Q: What does LDA give for tetragonal Zr₂Si (I4/mmm) (remark: doubtful: it includes the strain energy of another functional's geometry)?
A: The energy of formation is -0.75 eV/atom.
As measured, Zr2Si (CuAl2 type, I4/mcm) has a formation enthalpy of -50 kcal/mol (298 K).

Task: estimate the HSE06 result for Hf substituting for Mo (site 2 of 2) in beta′-MoO3 (P21/c) (1 in 8) (remark: doubtful: the cell isn't fully relaxed).
Answer: computed widest gap near the Fermi level 2.110 eV, computed gap between filled and empty levels 2.110 eV, net spin moment of the cell 2 μB and largest spin moment on one atom 0.829 μB
In experiments on MoO3 (Pnma), the band gap is 3.1 eV (n-type).

Task: estimate the r2SCAN+D3(BJ) result for hexagonal Zr₄InC₂S (P6̄m2).
Answer: density of states within about 0.2 eV of the Fermi level 0.226 states/eV per atom

Task: estimate the SCAN+rVV10 result for Al2BAs3 (I-4m2).
Answer: computed smallest direct gap 1.115 eV

Task: estimate the PBEsol result for orthorhombic CoNi₄Al₃ (Cmmm).
Answer: volume 11.3 Å³/atom

Task: estimate the HSE06 result for the (001) facet of tetragonal SrH₄N₂ (I4₁/amd) (t_film = 5.5 Å).
Answer: computed band gap 3.40 eV

Task: estimate the DD-r2SCANH result for neutral antisite K on the Na sublattice (site 2 of 2) in rhombohedral KNa₂AsI₆ (R3) (40-site supercell).
Answer: computed widest gap near the Fermi level 4.164 eV and computed gap between filled and empty levels 4.164 eV

Task: estimate the optB88-vdW result for monoclinic La₂Ir₂Al₂Ga (C2/m).
Answer: density of states within about 0.4 eV of the Fermi level 0.631 states/eV per atom and energy of mixing from La2Ir2Al3 and La2Ir2Ga3 in the C2/m structure 7.869 meV/atom

Q: What does r2SCAN give for a neutral Rh monovacancy in tetragonal Mg₂NbRh₄In (P4/mmm) (32-site supercell)?
A: The mean outward shift of the defect site's first shell of neighbours is -0.025 Å and the largest shift of a host atom is 0.094 Å.

Task: estimate the r2SCAN result for the (110) facet of tetragonal ordered Ta₀.₃₇₅Nb₀.₆₂₅ (P4/mmm) (t_film = 4.6 Å).
Answer: density of states within about 0.2 eV of the Fermi level 1.024 states/eV per atom

Q: What does HISS give for cubic Hf₃ZrN (Pm3̄m)?
A: The bulk modulus is 152 GPa.

Q: What does r2SCAN give for orthorhombic Ti₂Mn₃PdCd₂ (Fmmm) (remark: doubtful)?
A: The density of states within about 0.4 eV of the Fermi level is 0.774 states/eV per atom, the spin polarisation near the Fermi level is -37.41 % and the largest spin moment on one atom is 3.670 μB.

Task: estimate the MS2 result for hexagonal Ca₃AuIn₃SiGe (P6̄) (remark: doubtful: it includes the strain energy of another functional's geometry).
Answer: energy of mixing from Ca3AuIn3Ge2 and Ca3AuIn3Si2 in the P-62m structure 0.456 meV/atom

Q: What does r2SCAN give for cubic Sc₆Al₂CN (Fm3̄m)?
A: The density of states within about 0.4 eV of the Fermi level is 0.346 states/eV per atom.

Q: What does HSE06 give for the (010) facet of monoclinic SrLaCuSe₃ (P2₁/m) (t_film = 10.3 Å)?
A: The surface energy is 0.68 J/m2.

Task: estimate the HSE06 result for the (101̄0) facet of rhombohedral LiIrF₆ (R3̄) (t_film = 4.5 Å).
Answer: electron affinity 7.52 eV

Q: What does PBEsol give for TlSbSe2 (P1)?
A: The lattice constant a is 4.087 Å, the lattice constant b is 8.996 Å and the lattice constant c is 12.48 Å.

Q: What does HSE06+D3(BJ) give for monoclinic VPtSe₄ (C2/m)?
A: The computed band gap is 0.42 eV.

Q: What does HSEsol give for a Ti-on-Zr substitution in trigonal Zr₂C (P3̄m1) (Ti doping level: 12.5%)?
A: The density of states within about 0.4 eV of the Fermi level is 0.514 states/eV per atom.

Task: estimate the r2SCAN result for a neutral Sr self-interstitial in monoclinic SrCa₃Zn (Cm) (30-site supercell).
Answer: density of states within about 0.4 eV of the Fermi level 1.036 states/eV per atom

Q: What does HSE06 give for a neutral B monovacancy (site 1 of 2) in rhombohedral NdAl₃B₄O₁₂ (R32) (40-site supercell) (remark: doubtful)?
A: The computed widest gap near the Fermi level is 3.355 eV, the computed gap between filled and empty levels is 0.689 eV and the net spin moment of the cell is 7 μB.

Q: What does HSE06 give for Te substituting for Cl (site 1 of 2) in Ag2PbSnCl6 (R3) (1 in 24) (remark: doubtful: a missing or small moment may come from starting with too little spin, or none)?
A: The computed widest gap near the Fermi level is 2.085 eV and the computed gap between filled and empty levels is 0.000 eV.

Q: What does r2SCAN give for the (112̄0) facet of trigonal PtCu₂ (P3̄m1) (t_film = 8.0 Å)?
A: The mean distance to the nearest neighbour is 2.505 Å, the distance between the film's outermost nuclei is 6.712 Å and the shortest distance between two atoms is 2.396 Å.

Q: What does r2SCAN give for the (101) facet of tetragonal ordered Li₂S₀.₅Se₀.₅ (P4/mmm) (t_film = 6.7 Å)?
A: The ionization energy is 4.80 eV.